## a-InGaZnO4 model prepared by cooling at 270 K/ps, O atom (of a hydroxyl; neighbours Ga at 1.87 Å (which has 4 O), In at 2.14 Å (6 O); H at 1.022 Å; 1.02 Å from the defect) at interstitial H (charge +1; as a hydroxyl; nearest metals Ga at 2.3 Å, Zn at 2.5 Å, Zn at 2.7 Å, In at 2.8 Å and In at 3.5 Å)
DFT-r2SCAN results
remark: such values missed their lab check; a learned potential made the glass; includes a lasting rearrangement of the glass
quadrupole coupling C_Q of ¹⁷O: 6.40 MHz
field-gradient asymmetry η: 0.23